At the r²SCAN, against HSE06's band edges level, an interstitial H atom in orthorhombic CaSnO3 shows an E_f(H_i⁺, EF = E_VBM) of -1.96 eV.